DFT results

We ran r2SCAN on RbNaMg₂Sb₂ (P4mm, no. 99) and found that its electron effective mass m* is 0.18 m₀.
We ran vdW-DF on Cd₃ZnS₃Te (R3m, no. 160) and found that its electron effective mass m* is 0.10 m₀.